Computed values

Compound & Case & Theory & Remark & Result \\
\hline
otherwise clean Ge(001)-2×1 & reaction C3H7* → H* + C3H6(g) (β-hydride elimination; the group's β H atom goes to a surface Ge atom that is two bonds from its site) at the two atoms of one dimer (Ge-C3H7 and Ge-H), 2.56 nm² cell & transition-state theory on rev-vdW-DF2//r2SCAN+rVV10 & not checked against measurements; the products lie above the transition state & log10[k(300 °C)/s⁻¹] 0.8; log10[k(400 °C)/s⁻¹] 2.6; log10[k(500 °C)/s⁻¹] 3.9 \\
clean α-quartz SiO$_{2}$(0001) with siloxane-bridge termination & etch step (*O)3SiF + HF(g) + H2O(g) → (*O)2SiF2 + *OH + H2O(g) (HF breaking the Si-O back bond, with H2O as the proton's relay; once the site has reacted with 1 HF), 1.44 nm² supercell & transition-state theory on HSE06-D3(BJ)//r2SCAN+rVV10 with a CCSD(T) cluster correction & r2SCAN+rVV10 missed its lab check on barriers; the products lie above the transition state & log10 k (k in s⁻¹, reaction from the adsorbed state, 25 °C) -0.5; log10 k (k in s⁻¹, reaction from the adsorbed state, 250 °C) 4.5; log10 k (k in s⁻¹, reaction from the adsorbed state, 600 °C) 7.1 \\
bare Si$_{0.5}$Ge$_{0.5}$(100) surface, buckled-dimer p(2×2) phase & etch step CH3Cl(g) → CH3 (on 1 Ge) + Cl (on 1 Si) (CH3Cl breaking its C-Cl bond), 1.22 nm² supercell & transition-state theory on r2SCAN+rVV10 & not checked against measurements; one random arrangement of the alloy & log10 k (k in s⁻¹, reaction from the adsorbed state, 25 °C) 9.6; log10 k (k in s⁻¹, reaction from the adsorbed state, 250 °C) 10.8; log10 k (k in s⁻¹, reaction from the adsorbed state, 600 °C) 11.6 \\
β-Si$_{3}$N$_{4}$(0001) slab capped with 6.0 OH/nm² and 6.0 NH/nm² & etch step (*N)2(*NH)Si(OH) + HF(g) + NH3(g) → (*N)(*NH)SiF(OH) + *NH + NH3(g) (HF breaking the Si-N back bond (to *N), with NH3 as the proton's relay), 1.50 nm² supercell & transition-state theory on rev-vdW-DF2//r2SCAN+rVV10 & r2SCAN+rVV10 missed its lab check on barriers; a higher saddle may lie on the way; a proton is already shared or passed in the adsorbed state; the saddle covers only a later part of the step; the surface is metastable, as it has a lower form & log10 k (k in s⁻¹, reaction from the adsorbed state, 25 °C) -10.1; log10 k (k in s⁻¹, reaction from the adsorbed state, 250 °C) 0.2; log10 k (k in s⁻¹, reaction from the adsorbed state, 600 °C) 5.7 \\
Si(100)-(2×1), with one OH and one H on each dimer, and every OH on the same side of the row & reaction O-H* + O-InMe2* → (O)2InMe* + CH4 (later ligand exchange; following O-H* + InMe3 → O-InMe2* + CH4; the grafted In is bonded to one O and one OH of the surface), 1.18 nm² cell & transition-state theory on rev-vdW-DF2//r2SCAN+rVV10 & r2SCAN+rVV10 missed its lab check on barriers & lg(k/s⁻¹) for passage through the transition state at 100 °C -0.7; lg(k/s⁻¹) for passage through the transition state at 200 °C 2.1; lg(k/s⁻¹) for passage through the transition state at 300 °C 3.9; lg(k/s⁻¹) for passage through the transition state at 400 °C 5.2 \\
hydroxylated m-HfO$_{2}$(001) (7.6 bridging OH nm⁻²) & reaction O-H* + Ta(NMe2)5 → O-Ta(NMe2)4* + HNMe2 (first ligand exchange), surface cell area 1.06 nm² & transition-state theory on ωB97M-V//r2SCAN+rVV10 & r2SCAN+rVV10 missed its lab check on barriers; crowded by its periodic images & log10 of the surface reaction rate constant in s⁻¹, starting from the adsorbed state, at 100 °C 11.1; log10 of the surface reaction rate constant in s⁻¹, starting from the adsorbed state, at 200 °C 11.3; log10 of the surface reaction rate constant in s⁻¹, starting from the adsorbed state, at 300 °C 11.4; log10 of the surface reaction rate constant in s⁻¹, starting from the adsorbed state, at 400 °C 11.5 \\